First-principles data

compound  symmetry  case  functional  remark  result
MgGeAs2  I-42d  V substituting for Ge, 1 in 8  r2SCAN meta-GGA  -  lattice constant a 5.946 Å; lattice constant c 11.14 Å; mean distance from the doped site to its 4 nearest neighbours 2.392 Å; change in volume per atom -0.120 %
Ru2CoNi2Al3  R3m  neutral Ru vacancy (14-fold site), 32-atom cell, from the pure elements  r2SCAN meta-GGA  -  formation energy 1.1 eV
(110) TiAgZnIn surface  P4mm  6.3 Å slab  HSE06 hybrid DFT  -  calculated band gap 0.0 eV
Zr₄O  R3̄  neutral vacant Zr site (14-fold site), supercell size: 30 atoms, chemical potential limit: Zr-rich  DFT (PBEsol)  -  formation energy 2.9 eV
B4 MgSe  -  Si substituting for Se, substituted fraction x = 1/36  vdW-DF-C09  -  net spin moment of the cell 2 μB; largest spin moment on one atom 1.099 μB
LaPdAuGe₂  P4/nmm  -  PET-MAD-S 1.6 (machine-learned potential)  -  shear modulus (Hill average) 35.26 GPa; Young's modulus (Hill average) 94.67 GPa; elastic constant C11 148.8 GPa; elastic constant C12 54.82 GPa; elastic constant C13 89.82 GPa; elastic constant C33 140.1 GPa
La₆AgGa  I4/mmm  -  PET-OMat-S (machine-learned potential)  -  bulk modulus 31 GPa
(100) Hf₂ZrN surface  Pnna  11.1 Å slab  r2SCAN meta-GGA  -  surface energy 2.7 J/m2
Rb₂CdNiF₆  Fm3̄m  -  AM05  not the ground state  net magnetic moment 0.2 μB/atom
WVS4  Cm  -  mBEEF  -  density of states within about 0.2 eV of the Fermi level 0.429 states/eV per atom
(100) ZrRh₂ surface  Pnma  5.5 Å slab  HSE06 hybrid DFT  -  density of states within about 0.2 eV of the Fermi level 0.502 states/eV per atom
AgGaSTe  I2₁2₁2₁  -  PET-OMat-S (machine-learned potential)  -  formation energy -0.4 eV/atom
InAsS₃  Pnma  Sb substituting for As, substituted fraction x = 1/8  DD-RSH-CAM  -  calculated widest gap near the Fermi level 1.736 eV; calculated gap between filled and empty levels 1.736 eV
YbPdPb  P6̄2m  Y substituting for Yb, substituted fraction x = 1/9  HSE06 hybrid DFT  -  density of states within about 0.4 eV of the Fermi level 0.437 states/eV per atom
BaSr₂Sc₂O₆  I4/mmm  Bi substituting for Sr, substituted fraction x = 1/6  r2SCAN meta-GGA  -  lattice constant a 4.098 Å; lattice constant c 20.70 Å; mean distance from the doped site to its nearest neighbour 2.140 Å; change in volume per atom 0.150 %
(001) Cu₂Al surface  I4₁/amd  5.6 Å slab  r2SCAN meta-GGA  -  surface energy 1.6 J/m2
Rb₄ZnCdPbSn  Cm  -  HSE06 hybrid DFT  doubtful: it includes the strain energy of another functional's geometry  formation energy -0.2 eV/atom
Hf₃MoC₃N  Amm2  -  PET-OMat-S (machine-learned potential)  -  volume 12 Å³/atom
Ni3Pb2S2  R-3m  Zn substituting for Ni, 1 in 12  DFT (PBEsol)  doubtful  substitution energy 0.6 eV
Te₄O₉  R3̄  W substituting for Te (6-fold site), substituted fraction x = 1/8  rev-vdW-DF2  -  lattice constant a 9.436 Å; lattice constant c 14.21 Å; mean distance from the doped site to its 6 nearest neighbours 1.932 Å; change in volume per atom -0.522 %
(100) Al₅P₂As₃ surface  C2  8.8 Å slab  HSE06 hybrid DFT  -  mean distance to the nearest neighbour 2.322 Å; distance between the film's outermost nuclei 8.283 Å; shortest distance between two atoms 2.202 Å
VMnGa  I4mm  neutral V vacancy, 27-atom cell  DFT (PBEsol)  -  density of states within about 0.4 eV of the Fermi level 0.770 states/eV per atom
BaRh₆Si₄  P6̄m2  Ga substituting for Si (9-fold site), substituted fraction x = 1/12  optB88-vdW  -  density of states within about 0.4 eV of the Fermi level 0.419 states/eV per atom
Rh3In4  R-3m  (0001) surface, 14.5 Å film  r2SCAN meta-GGA  -  surface energy 1.1 J/m2